First-principles data

Q: What does DFT (r2SCAN) give for $\mathrm{Ni_{Ta}}$ in M-type gadolinium tantalate (C2/c, no. 15) (1 out of 4)?
A: The M$_{tot}$ per cell is 29 Bohr magnetons and the max. atomic spin moment m$_{s}$ is 6.928 Bohr magnetons.

Task: estimate the DFT (r2SCAN) result for neutral $\mathrm{V_{Mg}}$ (site 1 of 2) in monoclinic Mg$_{4}$CdZnO$_{6}$ (C2/m, no. 12) (periodic cell with 24 atoms).
Answer: M$_{tot}$ per cell 2 Bohr magnetons and max. atomic spin moment m$_{s}$ 0.434 Bohr magnetons

Task: estimate the GAM result for neutral $\mathrm{V_{Ba}}$ (9-fold site) in tetragonal Ba$_{3}$Ru$_{2}$O$_{7}$ (I4/mmm, no. 139) (periodic cell with 24 atoms) (remark: doubtful).
Answer: M$_{tot}$ per cell 10.72 Bohr magnetons

Task: estimate the r²SCAN+D3(BJ)-ATM result for $\mathrm{P_{Se}}$ (site 2 of 2) in a sheet of ordered MoS$_{0.5}$SeTe$_{0.5}$ (1 out of 12).
Answer: M$_{tot}$ per cell 1 Bohr magnetons and max. atomic spin moment m$_{s}$ 0.229 Bohr magnetons

Task: estimate the DFT (r2SCAN) result for neutral $\mathrm{Mg_{i}}$ in magnesium scandium selenide spinel (periodic cell with 28 atoms) (remark: doubtful: the moment doesn't fit the electron count, so bands are partly filled on this k-mesh).
Answer: M$_{tot}$ per cell 0.553 Bohr magnetons and max. atomic spin moment m$_{s}$ 0.097 Bohr magnetons

Task: estimate the TM result for $\mathrm{S_{N}}$ (site 2 of 2) in 413 MAX phase Ti$_{4}$AlN$_{3}$ (x_S = 16.7%) (remark: doubtful).
Answer: M$_{tot}$ per cell 0.404 Bohr magnetons and max. atomic spin moment m$_{s}$ 0.157 Bohr magnetons

Q: What does DFT (r2SCAN) give for $\mathrm{Pt_{Al}}$ in rhombohedral BiAlO$_{3}$ (1 out of 8)?
A: The M$_{tot}$ per cell is 1 Bohr magnetons and the max. atomic spin moment m$_{s}$ is 0.614 Bohr magnetons.

Q: What does hybrid DFT (HSE06) give for $\mathrm{Mn_{Cu}}$ in monoclinic RhCuSe$_{4}$ (P2/m, no. 10) (1 out of 4)?
A: The M$_{tot}$ per cell is 2.721 Bohr magnetons and the max. atomic spin moment m$_{s}$ is 3.870 Bohr magnetons.

Task: estimate the r²SCAN+rVV10 result for $\mathrm{Pd_{Sn}}$ in tetragonal Sn$_{2}$TiO$_{4}$ (P4$_{2}$/mbc, no. 135) (1 out of 8).
Answer: M$_{tot}$ per cell 0.000 Bohr magnetons and max. atomic spin moment m$_{s}$ 0.000 Bohr magnetons

Q: What does DFT (r2SCAN) give for $\mathrm{Hg_{Ga}}$ in delafossite copper gallium oxide (x_Hg = 14.3%)?
A: The M$_{tot}$ per cell is 1 Bohr magnetons and the max. atomic spin moment m$_{s}$ is 0.130 Bohr magnetons.

Task: estimate the optB88-vdW result for $\mathrm{Fe_{Mn}}$ in monoclinic cesium tetrachloromanganate(II) (C2/m, no. 12) (1 out of 4).
Answer: M$_{tot}$ per cell 1 Bohr magnetons and max. atomic spin moment m$_{s}$ 4.469 Bohr magnetons

Q: What does r²SCAN+D3(BJ)-ATM give for $\mathrm{Na_{Cd}}$ in tetragonal cadmium indate (I4$_{1}$/amd, no. 141) (1 out of 4)?
A: The M$_{tot}$ per cell is 0.995 Bohr magnetons and the max. atomic spin moment m$_{s}$ is 0.131 Bohr magnetons.